{"compound": "Al5Ru", "space_group": "P4/mmm", "method": "HSE06", "remark": "doubtful", "mean density of states in a window of roughly ±0.2 eV centred on EF [states/eV per atom]": 0.219}